Tl-substituted Si3Ge (P-4m2, 6.25% of Ge atoms replaced, dopant density 7.5×10²⁰ cm⁻³), non-SOC calculation, ordered alloy host at its undoped r2SCAN lattice constants, periodic neutral impurity array by HSE06 on r2SCAN geometries (remark: not checked against measurements) → number of free holes per dopant 1, theoretical band gap of the undoped host 0.908 eV
AlAs (F-43m) at 6.25% Be occupancy of the Al site (1.4×10²¹ Be atoms per cm³), periodically doped with neutral impurities, r2SCAN cell parameters from before doping, excluding SOC by LAK on r2SCAN geometries (remark: not checked against measurements) → number of free holes per dopant 1
vanadium-doped germanium (Fd-3m) with a substitutional dopant concentration of 6.8×10²⁰ cm⁻³ (1.56 at.%), non-SOC calculation, ordered array of neutral impurities, host at its undoped r2SCAN lattice constants, conduction band edge defined at L by HSE06 on r2SCAN geometries (remark: not checked against measurements) → number of free holes per dopant 1
InAs (F-43m) with Hg on 1.56% of the In sites (2.8×10²⁰ cm⁻³), periodic array of neutral dopants, at the undoped r2SCAN+rVV10 lattice, no spin-orbit coupling by LAK on r2SCAN geometries (remark: not checked against measurements) → number of free holes per dopant 1
InP (F-43m) with Ca on 3.12% of the In sites (6.1×10²⁰ cm⁻³), periodic array of neutral dopants, at the undoped r2SCAN+rVV10 lattice, no spin-orbit coupling by LAK on r2SCAN geometries (remark: not checked against measurements) → number of free holes per dopant 1
InAlP2 (P-4m2) with Mg on 12.5% of the In sites (1.4×10²¹ cm⁻³), ordered alloy, periodic array of neutral dopants, at the undoped r2SCAN lattice, no spin-orbit coupling by LAK on r2SCAN geometries (remark: not checked against measurements) → number of free holes per dopant 1
Si-substituted GaAlAs2 (P-4m2, 1.56% of As atoms replaced, dopant density 3.4×10²⁰ cm⁻³), non-SOC calculation, ordered alloy host at its undoped r2SCAN lattice constants, periodic neutral impurity array by TASK on r2SCAN geometries (remark: not checked against measurements) → number of free holes per dopant 1
boron-doped diamond (Fd-3m, 0.781% of C sites substituted, 1.4×10²¹ cm⁻³), periodically doped with neutral impurities, r2SCAN cell parameters from before doping, excluding SOC by TASK on r2SCAN geometries (remark: not checked against measurements) → number of free holes per dopant 1